Calculated properties

## low-density a-InGaZnO4 model with ρ = 4.75 g·cm⁻³, O atom (bonded to 3 Ga; 3.96 Å from the defect) at interstitial H (charge -1; as a hydroxyl; nearest metals Zn at 2.5 Å, In at 2.8 Å, Ga at 2.9 Å, In at 2.9 Å and Ga at 3.5 Å)
r2SCAN results
remark: such values missed their lab check; a learned potential made the glass; it may ionize in a larger cell; metals trap two of the electrons, and in HSE06 such forms are almost never as stable as charge +1; includes a lasting rearrangement of the glass
¹⁷O C_Q: 4.88 MHz
asymmetry parameter η of the electric field gradient tensor: 0.21